When KPO₃ in Pnma (gap: G0W0) is calculated with the Bethe-Salpeter equation (on r²SCAN's bands, from G0W0's gap), the calculated photon energy of the first bright exciton (counted from G0W0's gap) is 7.32 eV.

When Lu₃SbO₆ in R3 (gap: G0W0) is calculated with the Bethe-Salpeter equation (on r²SCAN's bands, from G0W0's gap), the calculated photon energy of the first bright exciton (counted from G0W0's gap) is 3.89 eV.

When RbH₂PO₃ in P1 (gap: G0W0) is calculated with the Bethe-Salpeter equation (on r²SCAN's bands, from G0W0's gap), the calculated photon energy of the first bright exciton (counted from G0W0's gap) is 7.36 eV.

When Na3PO2S2 in Cmc21 (gap: G0W0) is calculated with the Bethe-Salpeter equation (on r²SCAN's bands, from G0W0's gap), the calculated photon energy of the first bright exciton (counted from G0W0's gap) is 4.63 eV.

We ran the Bethe-Salpeter equation (on r²SCAN's bands, from G0W0's gap) on Li2GeSiO5 in Cm (gap: G0W0) and found that its calculated photon energy of the first bright exciton (counted from G0W0's gap) is 6.06 eV.

We ran the Bethe-Salpeter equation (on r²SCAN's bands, from G0W0's gap) on Cs2TiGe3O9 in P63/m (gap: G0W0) and found that its calculated photon energy of the first bright exciton (counted from G0W0's gap) is 4.63 eV.

We ran the Bethe-Salpeter equation (on r²SCAN's bands, from G0W0's gap) on SrSiN₂ in P2₁/c (gap: G0W0) and found that its calculated photon energy of the first bright exciton (counted from G0W0's gap) is 4.62 eV.

We ran the Bethe-Salpeter equation (on r²SCAN's bands, from G0W0's gap) on BPO₄ in Pc (gap: G0W0) and found that its calculated photon energy of the first bright exciton (counted from G0W0's gap) is 10.48 eV.

We ran the Bethe-Salpeter equation (on r²SCAN's bands, from G0W0's gap) on AlO(OH) in Pmn21 (gap: G0W0) and found that its calculated photon energy of the first bright exciton (counted from G0W0's gap) is 8.94 eV.

When Ba₂TiOF₆ in Cc (gap: G0W0) is calculated with the Bethe-Salpeter equation (on r²SCAN's bands, from G0W0's gap), the calculated photon energy of the first bright exciton (counted from G0W0's gap) is 5.28 eV.

When S3O8 in P1 (gap: G0W0) is calculated with the Bethe-Salpeter equation (on r²SCAN's bands, from G0W0's gap), the calculated photon energy of the first bright exciton (counted from G0W0's gap) is 5.30 eV.

When SrCaNH in F4̄3m (gap: G0W0) is calculated with the Bethe-Salpeter equation (on r²SCAN's bands, from G0W0's gap), the calculated photon energy of the first bright exciton (counted from G0W0's gap) is 2.36 eV.

When Mg₂Zn₂Ta₂O₉ in P3̄c1 (gap: G0W0) is calculated with the Bethe-Salpeter equation (on r²SCAN's bands, from G0W0's gap), the calculated photon energy of the first bright exciton (counted from G0W0's gap) is 5.16 eV.

When CsSrF3 in Pm-3m is calculated with the Bethe-Salpeter equation (on r²SCAN's bands, from G0W0's gap), the calculated photon energy of the first bright exciton (counted from G0W0's gap) is 9.18 eV.

We ran the Bethe-Salpeter equation (on r²SCAN's bands, from G0W0's gap) on Si(OH)₂F₂ in P2₁/c (gap: G0W0) and found that its calculated photon energy of the first bright exciton (counted from G0W0's gap) is 9.87 eV.

We ran the Bethe-Salpeter equation (on r²SCAN's bands, from G0W0's gap) on Al₅AsO₉ in P3̄ and found that its calculated photon energy of the first bright exciton (counted from G0W0's gap) is 6.05 eV.